Simulation summary

P42/mnm SnO2 containing 5.7×10²⁰ P atoms/cm³ in place of 2.08% of the Sn atoms, periodic dopants in charge state q = 0, undoped lattice parameters from r2SCAN, w/o SOC by LAK on r2SCAN geometries (remark: not checked against measurements) => number of conduction-band electrons per donor 1
γ-InSe (R3m) with Si on 3.12% of the In sites (5.3×10²⁰ cm⁻³), bulk layered crystal, periodic array of neutral dopants, site beside 3 Se and 1 In (in its layer's upper half, along z), at the undoped r2SCAN+rVV10 lattice, site symmetry 3m, no spin-orbit coupling by r2SCAN on r2SCAN+rVV10 geometries (remark: not checked against measurements; another form is close in energy, and other methods may prefer it) => number of conduction-band electrons per donor 1
wurtzite CdS (P63mc) with I on 2.78% of the S sites (5.5×10²⁰ cm⁻³), periodic array of neutral dopants, at the undoped r2SCAN+rVV10 lattice, no spin-orbit coupling by TASK on r2SCAN geometries (remark: not checked against measurements) => number of conduction-band electrons per donor 1
BP (space group F-43m) doped with Ge to 1.3×10²¹ cm⁻³ (3.12% substitution of B), periodic dopants in charge state q = 0, undoped lattice parameters from r2SCAN, w/o SOC by TASK on r2SCAN geometries (remark: not checked against measurements) => number of conduction-band electrons per donor 1
BP (space group F-43m) doped with S to 1.3×10²¹ cm⁻³ (3.12% substitution of P), periodic dopants in charge state q = 0, undoped lattice parameters from r2SCAN, w/o SOC by TASK on r2SCAN geometries (remark: not checked against measurements) => number of conduction-band electrons per donor 1
InGaZnO4 (R3m) with B on 25% of the Zn sites (3.1×10²¹ cm⁻³), crystal with Ga and Zn in separate layers, periodic array of neutral dopants, at the undoped r2SCAN lattice, site symmetry m, no spin-orbit coupling by LAK on r2SCAN geometries (remark: not checked against measurements; the host is distorted throughout the cell; another form is close in energy, and other methods may prefer it) => number of conduction-band electrons per donor 1